formula  case  theory  remark  zero-point correction to the forward barrier (with hydrogen) [eV]  zero-point correction to the forward barrier (with deuterium) [eV]  zero-point correction to the reverse barrier (with hydrogen) [eV]  zero-point correction to the reverse barrier (with deuterium) [eV]  zero-point correction to the reaction energy (with hydrogen) [eV]  zero-point correction to the reaction energy (with deuterium) [eV]
a Si dangling bond (backed by two C and one N) near the interface of nitrided SiO2 on 4H-SiC(11-20)  0.6 Å into the 4H-SiC from interface 1, total charge 0, reaction: Si• + H2O → Si-OH + H  r²SCAN  one path at one site in one model; the bonds that change differ from those named; the reactants have a lower arrangement; only H's modes are counted; not checked against measurements  -0.239  -0.169  0.001  0.001  -0.241  -0.170
near-interface O vacancy in the Al-doped HfO2/SiO2/Si(001) gate stack  0.8 Å into the amorphous SiO2 from interface 2, the first interface of SiO2 with HfO2, total charge +1, reaction: among the atoms of Si-H-Si, a step that breaks Si-H, O-Si and Hf-O and forms Si-Si, O-Hf, O-Hf, O-H, O-Hf and O-Al  r²SCAN  one path at one site in one model; a more direct path may be much lower; the products have a lower arrangement; the start differs between HSE06 and r2SCAN; only H's modes are counted; not checked against measurements  -0.072  -0.051  -0.147  -0.104  0.075  0.053
normal Ga-O bond near the interface of a-SiO2 on beta-Ga2O3(-201)  0.0 Å into the β-Ga2O3 from interface 1, total charge 0, reaction: Ga-O + HCl → Ga-Cl + H-O  r²SCAN  one path at one site in one model; the bonds that change differ from those named; only H's modes are counted; not checked against measurements  -0.083  -0.059  -0.173  -0.123  0.090  0.064
regular O atom near the interface of Al2O3 on As-terminated In0.5Ga0.5As(001)  1.5 Å into the amorphous Al2O3 from interface 1, the upper As-terminated (001) face of In0.5Ga0.5As against Al2O3, total charge +1, reaction: H in a bond of the channel → H on the interface's O  r²SCAN  one path at one site in one model; an end point may not be fully relaxed; more than one step, with one saddle converged; the path dips below its start; the reactants have a lower arrangement; only H's modes are counted; not checked against measurements  -0.068  -0.048  -0.174  -0.123  0.106  0.075
oxygen vacancy (V_O) in the vicinity of the Al2O3/Al0.25Ga0.75N(0001) interface  2.7 Å into the amorphous Al2O3 from interface 1, the Ga face, (0001), of Al0.25Ga0.75N against Al2O3, total charge 0, reaction: the O vacancy + H2 → 2 H on its cations  r²SCAN  one path at one site in one model; only H's modes are counted; not checked against measurements  -0.104  -0.074  -0.073  -0.051  -0.032  -0.022
O vacancy near the a-Al2O3/SnO(001) interface  1.7 Å into the amorphous Al2O3 from interface 1, total charge +1, reaction: H in the O vacancy → the vacancy + H on a nearby anion  r²SCAN+rVV10  one path at one site in one model; the products have a lower arrangement; only H's modes are counted; not checked against measurements  -0.060  -0.042  -0.151  -0.107  0.091  0.064
O vacancy near the interface of orthorhombic HfO2(100) on amorphous SiO2  5.0 Å into the amorphous SiO2 from interface 1, total charge +1, reaction: Si-H-Si → Si-Si + H on a nearby anion  r²SCAN  one path at one site in one model; may include a change elsewhere in the stack; the end differs between HSE06 and r2SCAN; only H's modes are counted; not checked against measurements  -0.069  -0.048  -0.146  -0.103  0.077  0.055